First-principles data

Crystal  System  Theory  Remark  Segregation energy from an interstitial site in bulk Ta (negative if bound) (most stable site) [eV]
C at the Ta Σ3 (112) symmetric tilt GB with [1-10] tilt axis (bcc)  one solute per 0.80 nm² of boundary area  DFT-PBEsol  the same calculation in r2SCAN missed its lab check  -0.52